{"compound": "low-density amorphous structure of InGaZnO4 at 4.75 grams per cubic centimetre", "system": "Zn atom (neighbours O at 1.91, 1.91 and 2.08 Å; H at 1.68 Å; nearest metal Ga at 3.12 Å; 1.68 Å from the defect) at interstitial H (charge -1; as H on metal; nearest metals Zn at 1.7 Å, In at 1.9 Å, In at 3.4 Å, Zn at 3.5 Å and Ga at 3.5 Å)", "method": "LAK on r²SCAN geometries", "remark": "such values missed their lab check; a learned potential made the glass; usually not the lowest form at this charge; includes a lasting rearrangement of the glass", "C_Q (e²qQ/h) of ⁶⁷Zn [MHz]": -21.2, "electric field gradient asymmetry parameter": 0.72}
{"compound": "thermal ALD of CoAl on Al/Co-terminated CoAl(110) from Co(iPr-amd)2, then AlCl3, then H2", "system": "doses: 10 Pa for 2 s then 100 Pa for 10 s then 100 Pa for 10 s, with 5 s purges, iPr-amd: N,N'-diisopropylacetamidinate", "method": "a mean-field microkinetic model on RPBE//rev-vdW-DF2 (worse than guessing on published processes)", "remark": "this model missed its lab check; the precursor already loosens a ligand as it lands; the model has no sink for the precursor's carbon, so any that stays limits growth; the precursor may be bound too weakly, as this method favours another spin; no growth of CoAl; that may be false, as this functional puts deposition too far uphill; not yet steady", "net growth per cycle (GPC) of Al at 400 °C [atoms/nm²]": -0.023, "net growth per cycle (GPC) of Co at 400 °C [atoms/nm²]": 0.00}
{"compound": "amorphous In-Ga-Zn-O (In:Ga:Zn = 5:1:6)", "system": "O atom (bonded to 1 In and 3 Zn; 3.79 Å from the defect) at interstitial H (charge -1; as a hydroxyl; nearest metals Zn at 2.4 Å, Zn at 2.5 Å, In at 2.6 Å, In at 2.6 Å and In at 3.1 Å)", "method": "LAK on r²SCAN geometries", "remark": "such values missed their lab check; a learned potential made the glass; it may ionize in a larger cell; metals trap two of the electrons, and in HSE06 such forms are almost never as stable as charge +1; includes a lasting rearrangement of the glass", "nuclear quadrupole coupling constant C_Q of ¹⁷O [MHz]": -1.69}
{"compound": "bare Mo(110)", "system": "reaction [C4H7O]* + Mo(NtBu)2(NMe2)2 → NMe2* + [C4H7O]Mo(NtBu)2(NMe2)* (Mo(NtBu)2(NMe2)2 = bis(tert-butylimido)bis(dimethylamido)molybdenum) at a full inhibitor layer of butanal (bound by butanal → C4H7O* + ½ H2; 5.9 per nm²), 1.54 nm² cell, gas at 10 Pa", "method": "transition-state theory on rev-vdW-DF2//r²SCAN+rVV10", "remark": "not checked against measurements; a structure isn't fully relaxed; from a constrained structure, not a true saddle; the final products' energy is unknown; with estimated vibrations", "log10 of the net rate per site in s⁻¹ at 150 °C, for this reaction in the absence of competing ones": -74.4, "log10 of the net rate per site in s⁻¹ at 250 °C, for this reaction in the absence of competing ones": -61.4, "log10 of the net rate per site in s⁻¹ at 350 °C, for this reaction in the absence of competing ones": -52.6}
{"compound": "diamond-cubic Ge", "system": "N–Si complex (N_Ge–Si_Ge), net spin moment: 1 μB for charge 0, 0 μB for charge -1", "method": "HISS", "remark": "such barriers missed their lab check, and real ones can be far lower", "Marcus electron-capture barrier, q = 0 [eV]": 0.02, "Marcus barrier height for hole trapping at the defect with charge -1 [eV]": 0.02}
{"compound": "a-SiO2 slab with 4.1 surface OH per nm²", "system": "reaction [C5H13O2Si]* + Ru(PhEt)(Et-chd) → [C5H13O2Si]Ru(PhEt)* + Et-chd (Ru(PhEt)(Et-chd) = (1-ethyl-1,4-cyclohexadiene)(ethylbenzene)ruthenium) at a full inhibitor layer of trimethoxy(propyl)silane (bound by Si(nPr)(OMe)3 + H* → SiC5H13O2* + CH4O; 2.8 per nm²), in-plane cell area 1.45 nm²", "method": "optB88-vdW//r²SCAN+rVV10", "remark": "not checked against measurements; crowded by its periodic images; from a constrained structure, not a true saddle; one patch of a glass that a learned potential made; the constraint may raise the top; the slab has a lower form; the true top may be higher", "energy barrier with respect to the adsorbed state [eV]": 2.85}
{"compound": "interstitial Cl in a metal/insulator/metal stack of amorphous SiO2 between Ru(0001) electrodes, with 1.1 more O per nm²", "system": "at interface 1, 1.9 Å away from the last atomic plane of the electrode, 10.5×10¹³ cm⁻²", "method": "LAK", "remark": "one site in one model; not checked against measurements", "E_form (EF = electrode Fermi level, μ referenced to molecular Cl2) [eV]": -2.61}
{"compound": "amorphous In-Zn oxide (In:Zn = 1:3)", "system": "In atom (neighbours O at 2.09, 2.09, 2.18, 2.20 and 2.22 Å; nearest metal Zn at 2.96 Å; 4.6 Å from the defect) at interstitial H (charge 0; as H on metal; nearest metals Zn at 1.6 Å, Zn at 1.7 Å, Zn at 2.8 Å, In at 2.9 Å and Zn at 3.4 Å)", "method": "LAK on r²SCAN geometries", "remark": "a learned potential made the glass; the structure isn't a minimum in HSE06; this form is never the stable one in HSE06", "site-projected s spin magnetisation (PAW sphere) [electrons]": -0.002, "p component of the local spin magnetization in the PAW sphere [electrons]": -0.002, "d component of the site-projected spin magnetisation (PAW sphere) [electrons]": 0.000}
{"compound": "CuInP2S6-type monolayer of CuInP2S6 in its polar form", "system": "the polar form is taken with its dipole pointing up, in an applied vertical field D/ε0, positive upward, atoms held fixed, steps are vacuum above minus below, without the applied field's own drop", "method": "r²SCAN+rVV10", "remark": "not checked against measurements", "electrostatic potential step Δφ at -2 V/nm [mV]": -532.8, "electrostatic potential step Δφ at -1 V/nm [mV]": -24.0, "electrostatic potential step Δφ at -0.4 V/nm [mV]": 281.2, "electrostatic potential step Δφ at 0 V/nm [mV]": 484.8, "electrostatic potential step Δφ at 0.4 V/nm [mV]": 688.1, "electrostatic potential step Δφ at 1 V/nm [mV]": 993.2}
{"compound": "4H-SiC (space group P6₃mc) with 0.781% of the C atoms replaced by As (3.8×10²⁰ cm⁻³)", "system": "dopants: neutral and periodic, site: hexagonal, neighbors: 4 Si, lattice: undoped r2SCAN, site symmetry: 3m, SOC: off", "method": "LAK on r²SCAN geometries", "remark": "not checked against measurements; another form is close in energy, and other methods may prefer it", "number of conduction-band electrons per donor": 1}
{"compound": "hydroxylated (111) surface of MgO with a bridging OH coverage of 13.1 nm⁻²", "system": "Ti atom (bonded to 4 Cl, and to O of the surface) of intact adsorbed TiCl4, adsorbed at a surface density of 1.09 × 10¹⁴ per cm²", "method": "r²SCAN ΔSCF on r²SCAN+rVV10 geometries", "remark": "not checked against measurements; a bond of the surface opens; less sure for a transition metal in a compound", "Ti 2p3/2 initial-state shift vs. Ti bound to 4 Cl in TiCl4(g) [eV]": -3.47}
{"compound": "InAs (F-43m) with Se on 3.7% of the As sites (6.6×10²⁰ cm⁻³)", "system": "periodic array of neutral dopants, at the undoped r2SCAN+rVV10 lattice, no spin-orbit coupling", "method": "LAK on r²SCAN geometries", "remark": "the same calculation in HSE06 missed its lab check", "ΔEBM (pristine host, rigid-band model, equal electron density) [eV]": 1.333, "electron effective mass from the plasma frequency (undoped host, rigid bands, same n) [m₀]": 0.253, "unscreened plasma frequency ħω_p (rigid-band model of the undoped host, same electron density) [eV]": 1.89}
{"compound": "Si(100)-(2×1), with one H on each dimer atom", "system": "reaction Si-H* + SiMe3(OEt) → Si-SiMe3* + EtOH (ligand exchange on a hydrogen-ended surface), 1.18 nm² cell", "method": "r²SCAN+rVV10", "ZPE(TS) − ZPE(adsorbed state) [eV]": 0.04, "zero-point correction to ETS, with the separated reactants as the zero of energy [eV]": 0.04, "ZPE contribution to the adsorption energy of the precursor state before reaction [eV]": 0.00, "ΔZPE of reaction (separated reactants → separated products) [eV]": 0.08}
{"compound": "4H-SiC", "space_group": "P63mc", "system": "Ge on C's site, 4H polytype, hexagonal (h) C site, charge +2, 2 unpaired electrons, no free-carrier scattering, 1e20 defects/cm³, averaged over directions", "method": "PBEsol (partly with r²SCAN force constants) + T-matrix and Boltzmann transport", "remark": "the same calculation in r2SCAN missed its lab check on dopants that give free carriers; the defect's scattering is probably a little low; leaves out scattering by the defect's spin or reorientation; rough, as its electronic state depends on the k-points; the force constants are rough; sensitive to a small gap between the defect's levels", "lattice thermal conductivity at room temperature with a boundary scattering length of 20 nm [W/(m K)]": 20.7, "lattice thermal conductivity at room temperature with a boundary scattering length of 100 nm [W/(m K)]": 36.8, "lattice thermal conductivity at room temperature with a boundary scattering length of 1000 nm [W/(m K)]": 50.5}
{"compound": "zinc-blende BAs", "system": "C interstitial defect, charge state +1, 1 unpaired electron, free-carrier scattering neglected, defect concentration 1 × 10²⁰ cm⁻³", "method": "HSE06 (partly with r²SCAN force constants) + T-matrix and Boltzmann transport", "remark": "the same calculation in r2SCAN missed its lab check on dopants that give free carriers; leaves out scattering by the defect's spin or reorientation; from a small supercell, whose images affect the defect strongly", "average defect scattering rate of 1.5 THz phonons from the force-constant difference alone [ns⁻¹]": 0.72, "average defect scattering rate of 2 THz phonons from the force-constant difference alone [ns⁻¹]": 2.9, "average defect scattering rate of 3 THz phonons from the force-constant difference alone [ns⁻¹]": 33, "average defect scattering rate of 4 THz phonons from the force-constant difference alone [ns⁻¹]": 93, "average defect scattering rate of 6 THz phonons from the force-constant difference alone [ns⁻¹]": 45, "average defect scattering rate of 8 THz phonons from the force-constant difference alone [ns⁻¹]": 32}
{"compound": "Zn and Ti co-doped wurtzite Al0.67Sc0.33N (4.17% and 4.17% of cation sites, respectively)", "system": "0 GPa, one Al28Sc16Ti2Zn2N48 quasirandom supercell, spatially uniform +P to −P switching through P6_3/mmc", "method": "HSE06 on r²SCAN+rVV10 geometries", "remark": "not checked against measurements; probably an upper bound", "polarization reversal barrier [meV per formula unit]": 58.8}
{"compound": "electron attachment to an isolated SnH3(OH) molecule with dissociation into neutral SnH3 and the OH⁻ anion", "method": "CCSD(T)//ωB97X-D3(BJ)", "remark": "not checked against measurements", "thermodynamic energy threshold E_thr at 0 K [eV]": 2.11}
{"compound": "Al3Sc", "space_group": "Pm-3m, no. 221", "system": "B trapped at a vacancy of Al, B with 4 Al and 4 Sc neighbors, incl. Al vacancy formation, μ_B from B2H6 with H2 as product, μ_Al from pure Al", "method": "DFT-r2SCAN", "remark": "not checked against measurements", "dissolution energy neglecting zero-point vibrations [eV]": 2.43, "zero-point-corrected energy of solution ΔE_sol [eV]": 2.04}
{"compound": "N(CH3)2-covered Co/Si-terminated CoSi(100)", "system": "slab cell with a surface area of 1.17 nm²", "method": "rev-vdW-DF2", "Φ at 6.0 adsorbates per nm² [eV]": 3.08, "average QTAIM (Bader) charge per adsorbate at 6.0 nm⁻² [e]": -0.68}
{"compound": "vacancy of Pb paired with a vacancy of O at the head-to-tail 90° domain wall on (101) in tetragonal PbTiO3", "system": "charge 0, defect at (0, 0, 0) and (-0.5, -0.5, 0) of the non-polar parent's cell, one defect per 89 Å² of wall", "method": "r²SCAN+rVV10", "remark": "not checked against measurements; a lower bound", "overall activation energy for the domain wall to cross the defect, easier direction [eV]": 0.328, "Ea for domain-wall motion past the defect (overall, hard direction) [eV]": 0.712, "intrinsic domain-wall motion barrier (no defect) for the same wall area [eV]": 0.043}
{"compound": "amorphous In-Ga-Zn-O (In:Ga:Zn = 1:3:2)", "system": "Ga atom (bonded to 4 O; 3.86 Å from the defect) at an O vacancy holding one H (charge +1; as H on metal; the missing O was bonded to 2 Ga and 1 Zn; nearest metals Ga at 1.7 Å, Zn at 1.9 Å, Ga at 2.1 Å, Ga at 2.9 Å and In at 3.5 Å)", "method": "HSE06 on r²SCAN geometries", "remark": "such values missed their lab check; a learned potential made the glass", "⁷¹Ga NMR quadrupolar coupling parameter C_Q [MHz]": 11.6}
{"compound": "Ru", "space_group": "P63/mmc", "system": "Br migration by the interstitial mechanism", "method": "r²SCAN+rVV10 on rescaled r²SCAN geometries", "remark": "not checked against measurements; the small cell strains the interstitial, raising its energy; the small cell strains the saddle, raising its energy", "energy barrier to diffusion parallel to the (001) plane uncorrected for zero-point vibrations [eV]": 0.64, "diffusion barrier in the (001) plane with r2SCAN zero-point correction [eV]": 0.62}
{"compound": "aqueous oxidation of the Si-Si bond of Si(OSiH3)3-SiH3 (a cluster model of silicon under its native oxide) by H2O2", "system": "with 3 more explicit water molecules and 1 mol dm⁻³ etchant, oxidation in more than one step, not the most favourable route found", "method": "r²SCAN-D4/SMD//B3LYP-D4", "remark": "this method missed its lab check", "ΔG‡(25 °C, largest rise from reactants or any earlier minimum) [kJ/mol]": 67.5}
{"compound": "bare (111)-oriented Cu2O surface", "system": "ordered monolayer of the thiol C12H10S (R-SH → RS* + H*, R = biphenyl-4-yl, H* on a surface anion), molecular coverage 3.23 nm⁻², 1 per periodic cell", "method": "rev-vdW-DF2", "remark": "a non-stoichiometric surface may be more stable; includes a rearrangement of the surface", "average number of bonds to the surface [per molecule]": 2, "mean bond length between adsorbate S and surface Cu [angstrom]": 2.19}
{"compound": "gaseous trifluoroacetic acid (CF3COOH)", "system": "F atom (bonded to C; one of 3 alike), isolated molecule", "method": "RPBE ΔSCF on r²SCAN+rVV10 geometries", "binding energy Eb of the fluorine 1s level with respect to the vacuum level on a scale anchored to one measured peak [eV]": 694.36, "F 1s binding energy minus that of F bonded to H in gaseous HF [eV]": 0.05}
{"compound": "AlN(10-10) with full NH2 coverage of the surface Al sites and full H coverage of the surface N sites (one per site)", "system": "reaction N-H* + AlCl3 → N-AlCl2* + HCl (first ligand exchange), in-plane supercell area 0.93 nm²", "method": "transition-state theory on rev-vdW-DF2//r²SCAN+rVV10", "remark": "r2SCAN+rVV10 missed its lab check on barriers; the products lie above the transition state", "log10 of the rate constant in s⁻¹ from the adsorbed state at 100 °C": 5.4, "log10 of the rate constant in s⁻¹ from the adsorbed state at 200 °C": 7.0, "log10 of the rate constant in s⁻¹ from the adsorbed state at 300 °C": 8.0, "log10 of the rate constant in s⁻¹ from the adsorbed state at 400 °C": 8.8}
{"compound": "barium-doped tetragonal ZrO2 (space group P42/nmc) with Ba on 3.12% of its cation sites and compensating vacancies on 1.56% of its O sites", "system": "epitaxially strained to the (001) plane of the polar phase at 0% biaxial strain, in its own lowest-energy orientation, single Zr31BaO63 SQS", "method": "r²SCAN+rVV10", "remark": "not checked against measurements", "one third of the trace of the optical dielectric tensor": 5.03}
{"compound": "beta-Si3N4", "space_group": "P63/m", "system": "O on N's site, on the N site with 3 Si neighbours at a mean 1.73 Å, net spin 1 μB at charge 0 and 0 μB at charge -1", "method": "HISS + one-dimensional multiphonon theory with HSE06 coupling", "remark": "one charge is never the lowest (negative U); such values missed their lab check badly, and real capture can be far faster", "electron trapping cross-section at room temperature, direct multiphonon mechanism, trap charge 0 before capture [cm²]": 2.3e-17}
{"compound": "gas-phase ion-pair formation e⁻ + Nb(NMe2) → Nb⁺ + NMe2⁻ + e⁻", "method": "PBE0-D3(BJ)//ωB97X-D3(BJ)", "remark": "not checked against measurements; an atom's spin-orbit lowering may be too small", "thermodynamic energy threshold E_thr at 0 K [eV]": 9.85}
{"compound": "amorphous In-Ga-Zn-O (In:Ga:Zn = 1:1:4)", "system": "In atom (with a share of the trapped electrons; neighbours O at 2.05, 2.06 and 2.08 Å; nearest metal In at 2.66 Å; 2.49 Å from the defect) at interstitial H (charge -1; as a hydroxyl; nearest metals Zn at 2.2 Å, Zn at 2.3 Å, In at 2.5 Å, Zn at 2.7 Å and Zn at 2.9 Å)", "method": "HSE06 ΔSCF on r²SCAN geometries", "remark": "not checked against measurements; a learned potential made the glass; metals trap two of the electrons, and in HSE06 such forms are almost never as stable as charge +1; includes a lasting rearrangement of the glass; without the cell's charged background, about 0.2 eV higher per unit of positive charge", "In 3d chemical shift in binding energy, referenced to the average of all In sites in the defect-free film [eV]": -0.45}
{"compound": "gas-phase reaction SiCl(CH3)3 + SiH3NHSiH3 → Si(CH3)3(N(SiH3)2) + HCl", "system": "second reactant: a molecular model of an imide bridge; surface modeled: silicon nitride", "method": "ωB97M-V//ωB97X-D3(BJ)", "remark": "not checked against measurements", "ΔH‡ (298 K, singlet path, vs. separated reactants) [kJ/mol]": 117.9}
{"compound": "a Ge dangling bond (backed by two Si and one Ge) with added H near the interface of SiO2 on relaxed Si0.75Ge0.25(001)", "system": "1.4 Å into the Si0.75Ge0.25 from interface 1", "method": "DFT-r2SCAN", "remark": "one site in one model; a lower structure may be missing; the same calculation in HSE06 missed its lab check", "binding energy (positive if bound) relative to interstitial H 8.6 Å into the Si0.75Ge0.25 (Fermi level at the VBM of Si0.75Ge0.25) [eV]": 1.93, "binding energy (positive if bound) relative to interstitial H 8.6 Å into the Si0.75Ge0.25 (Fermi level at mid-gap of Si0.75Ge0.25) [eV]": 2.24, "binding energy (positive if bound) relative to interstitial H 8.6 Å into the Si0.75Ge0.25 (Fermi level at the CBM of Si0.75Ge0.25) [eV]": 1.78}